Computed values

According to r2SCAN+rVV10, KGdHgS3 (Cmcm) has a largest local spin moment inside an integration sphere of 6.96 μB and an E(best non-AM order) − E(best AM order) of -1.3 meV per magnetic atom.
At the r2SCAN level, Sc8Ni2In (C2/m, No. 12) shows a largest local spin moment inside an integration sphere of 0.46 μB.
At the r2SCAN level, RhRuTaO6 (P42nm, No. 102) shows a largest local spin moment inside an integration sphere of 0.99 μB and an E(best non-AM order) − E(best AM order) of -15 meV per magnetic atom.
At the r2SCAN+U level, FeP2TeO8 (P-1) shows a largest local spin moment inside an integration sphere of 3.33 μB.
According to r2SCAN+U+rVV10, InVBr3 (Pnma) has a largest local spin moment inside an integration sphere of 2.57 μB and an E(best non-AM order) − E(best AM order) of -2.5 meV per magnetic atom.
At the r2SCAN level, Ca2MnPd7P3 (I-4m2, No. 119) shows a largest local spin moment inside an integration sphere of 4.33 μB.
According to r2SCAN, LaYCr2C3 (Cm, No. 8) has a largest local spin moment inside an integration sphere of 0.99 μB.
According to r2SCAN+U+rVV10, FeZrCl6 (C2/c) has a largest local spin moment inside an integration sphere of 3.61 μB.
At the r2SCAN+U level, RaCrF4 (I4/mcm, No. 140) shows a largest local spin moment inside an integration sphere of 3.03 μB, an average spin splitting within 1 eV below the valence band maximum of 0.009 eV, an average spin splitting within 1 eV above the conduction band minimum of 0.089 eV and an E(best non-AM order) − E(best AM order) of 0.0 meV per magnetic atom.
According to r2SCAN+U, ZnNiHfO4 (Imma, No. 74) has a largest local spin moment inside an integration sphere of 1.69 μB and an E(best non-AM order) − E(best AM order) of -9.4 meV per magnetic atom.
According to r2SCAN, BaIrO2 (Cmcm, No. 63) has a largest local spin moment inside an integration sphere of 0.18 μB.
At the r2SCAN level, Y2CuTiS5 (Cmc21) shows a largest local spin moment inside an integration sphere of 0.66 μB and an E(best non-AM order) − E(best AM order) of -45 meV per magnetic atom.